Calculations on Ba on Hf's site next to a vacancy of O in monoclinic HfO2 (P21/c) (in its lowest form at each charge) with HSE (remark: the supercell may bias an open shell's anisotropy; not checked against measurements) yield a thermodynamic transition level ε(-1/-2) relative to the valence band maximum at a hydrostatic volumetric strain of -1.5% of 5.218 eV, a thermodynamic transition level ε(-1/-2) relative to the valence band maximum at a hydrostatic volumetric strain of +1.5% of 5.113 eV, a (-1/-2) charge transition level above the VBM at -2% biaxial strain in the (001) plane of 5.356 eV, a (-1/-2) charge transition level above the VBM at +2% biaxial strain in the (001) plane of 5.005 eV, a Fermi level above E$_V$ at which the stable charge state changes between -1 and -2, at -1% strain under uniaxial stress along [100] of 5.219 eV and a Fermi level above E$_V$ at which the stable charge state changes between -1 and -2, at +1% strain under uniaxial stress along [100] of 5.098 eV.